Computed values

Calculations on a nanosheet of Hf<sub>2</sub>ZrS<sub>6</sub> with PBEsol yield a computed electronic band gap of 1.1 eV.
With HSEsol, we obtain for HfPtSe4 (C2/m) (-2% biaxial strain in the (100) plane) a computed electronic band gap of 0.4 eV.
With LDA, we obtain for Bi<sub>3</sub>InS<sub>3</sub>Se<sub>3</sub> (R3m) (biaxial ε<sub>∥</sub> = +2%, (001) plane) a computed electronic band gap of 0.2 eV.
With HSEsol, we obtain for BaAgAs (P6<sub>3</sub>/mmc) (biaxial ε<sub>∥</sub> = -3%, (10-10) plane) a computed electronic band gap of 0.6 eV.
With r2SCAN0, we obtain for Ba<sub>2</sub>CoSi<sub>2</sub>O<sub>7</sub> (P-42<sub>1</sub>m) (AFM, alternating (100) planes) a computed electronic band gap of 5.6 eV.
Calculations on MgCd<sub>2</sub>Te<sub>3</sub> (I-4m2) with rSCAN yield a computed electronic band gap of 1.6 eV.
With rev-vdW-DF2, we obtain for PtPdSi<sub>2</sub> (Pmc2<sub>1</sub>) (under uniaxial strain of +2% in the [001] direction) a computed electronic band gap of 0.0 eV.
Calculations on a nanosheet of BiSbSe<sub>3</sub> with PBE yield a computed electronic band gap of 0.7 eV.